DFT results

According to HSE06@PBE, a 2D sheet of Pt₃TeSSe₄ (+1.6% uniaxial strain along a shortest lattice vector, other dimensions held) (remark: doubtful) has an ionization energy of 6.2 eV.